* a free-standing (001) film of 2 cation layers cut from polar orthorhombic (Pca21) ZrO2, polar axis c, with 1 × (OH⁻ added on the positive face and H⁺ added on the negative face) per 27 Å² cell: r²SCAN on r²SCAN+rVV10 geometries (remark: not checked against measurements; it may have no barrier to the lower form; rough, as the bare film leaves this phase; only metastable) energy change from the bare film (per pair of charges put on the faces, taking up H2O, negative if favorable) -0.671 eV